r²SCAN+rVV10 run on CdZn2S3 (Cc) finished: modulus of rigidity = 27 GPa, Young modulus = 73 GPa
r2SCAN meta-GGA run on Co8Pt3 (C2/m) finished: largest local moment = 2.09 μB, magnetization = 1.42 T, modulus of the electron spin polarization P(EF) = 71 %, magnetic energy difference ΔE = E_other − EFM (lowest-energy other order) = 63 meV per magnetic atom
r²SCAN+U, at the ground state's structure run on Li3YI6 (C2) finished: estimated depth of the Ce³⁺ 5d level below the conduction band edge = 0.91 eV
r2SCAN meta-GGA run on Mg4CuZn4AlSi10P20 (I-4) finished: volumetric mass density = 2.86 g/cm^3, decomposition energy ΔEd (compound minus competing phases) = 23 meV/atom, cohesion energy = 3.80 eV/atom
r2SCAN meta-GGA run on Cr2W3O12 (Pbcn) finished: B0 = 46 GPa
r²SCAN+U run on Co2O3 (Pbcn) finished: mean atomic volume = 8 Å^3/atom
r2SCAN meta-GGA run on Sc2TaN2 (P4/nmm), (110) surface finished: specific surface energy = 1.6 J/m^2
the study of doping limits (r²SCAN+rVV10, against HSE06's band edges) run on KSb5S8 (Pc) finished: n-type doping limit (E_CBM − EF) = 0.51 eV, p-type doping limit relative to the valence band maximum = 0.42 eV